DFT results

Task: estimate the ωB97M-V/SMD//B3LYP-D4 result for H$_3$O⁺-assisted cleavage of the Sn–O bond by HF in water for the SnF$_3$-OSn(OH)$_3$ cluster model of SnO$_2$ (3 extra explicit H2O, [preassociated etchant] = 1 M, via initial coordination of the entering group to the metal) (remark: this method missed its lab check; a structure keeps a stray imaginary mode; includes the metal's uptake of water; the metal may hold too few waters; forms with a further bridge, which can be much lower, were left out).
Answer: Gibbs energy of the product complex relative to the separated reactants (25 °C) -180.7 kJ/mol

Task: estimate the PBE0-D3(BJ)/SMD//B3LYP-D4 result for aqueous HF/HCl etching of the Si–O bond of Si(OH)$_3$-OB(OH)$_2$ (borosilicate glass cluster model) (3 additional explicit water molecules, 1 M preassociated etchant, associative pathway) (remark: this method missed its lab check).
Answer: Gibbs energy of the product complex relative to the separated reactants (25 °C) -3.5 kJ/mol

Q: What does PBE0-D3(BJ)/SMD//B3LYP-D4 give for reaction of aqueous HF with the B(NH$_2$)(OH)–NHB(NH$_2$)$_2$ cluster (BN model) breaking the B–N bond (3 additional explicit H₂O, etchant at 1 mol L⁻¹, associative reaction path) (remark: this method missed its lab check)?
A: The Gibbs energy of the product complex relative to the separated reactants (25 °C) is -56.1 kJ/mol.

Task: estimate the PBE0-D3(BJ)/SMD//B3LYP-D4 result for HO$_2$⁻ cleavage of the Si–N bond in Si(NHSiH$_3$)$_2$(NH$_2$)–NHSiH$_3$ (Si3N4 cluster model) in aqueous solution, without O–O bond scission (3 additional explicit H₂O, etchant at 1 mol L⁻¹, associative reaction path) (remark: this method missed its lab check).
Answer: Gibbs energy of the product complex relative to the separated reactants (25 °C) -20.6 kJ/mol

Q: What does ωB97M-V/SMD//B3LYP-D4 give for the aqueous cleavage of the Si-N bond of Si(NHSiH3)3-NH2 (a cluster model of silicon nitride) by H3PO4 with H3O⁺ (3 further explicit waters, etchant at 1 mol/L, its parts already together, associative path) (remark: this method missed its lab check)?
A: The Gibbs energy of the product complex relative to the separated reactants (25 °C) is -85.9 kJ/mol.

Task: estimate the LC-ωPBE-D3(BJ)/SMD//B3LYP-D4 result for the aqueous oxidation of the Si-Ge bond of SiH2(GeH3)-GeH3 (a cluster model of SiGe) by H2O2 (6 further explicit waters, etchant at 1 mol/L, multistep oxidation) (remark: this method missed its lab check; a structure keeps a stray imaginary mode).
Answer: Gibbs energy of the product complex relative to the separated reactants (25 °C) -387.7 kJ/mol

Q: What does LC-ωPBE-D3(BJ)/SMD//B3LYP-D4 give for H$_3$PO$_4$-assisted hydrolysis of the Si–O bond in the SiO$_2$ cluster model SiF$_3$-OSi(OH)F$_2$ in aqueous solution (3 additional explicit H₂O, etchant at 1 mol L⁻¹, associative reaction path) (remark: this method missed its lab check)?
A: The Gibbs energy of the product complex relative to the separated reactants (25 °C) is 14.8 kJ/mol.

Q: What does LC-ωPBE-D3(BJ)/SMD//B3LYP-D4 give for the aqueous-phase Si–N bond cleavage of Si(OSiH$_3$)$_3$–NHSiH$_3$ (silicon oxynitride cluster) by HF$_2$⁻ in the presence of NH$_4$⁺ (3 additional explicit water molecules, 1 M preassociated etchant, associative pathway) (remark: this method missed its lab check)?
A: The Gibbs energy of the product complex relative to the separated reactants (25 °C) is -17.2 kJ/mol.